Formula & Space group & Theory & Result \\
\hline
orthorhombic CsThI2Cl3 & Imma & r2SCAN & formation energy -2.08 eV/atom \\
B11 ZrAg & - & r2SCAN & density 8.26 g/cm³; energy above competing phases -27 meV/atom; cohesive energy 4.40 eV/atom; states at Fermi level 0.55 per eV per atom \\